We ran RS-DDH on a Ce-for-Ca substitution in cotunnite-type CaF$_2$ (substitution level 1/8) and found that its calculated gap between filled and empty levels is 2.928 eV, its net spin moment of the cell is 2 μB and its largest spin moment on one atom is 1.468 μB.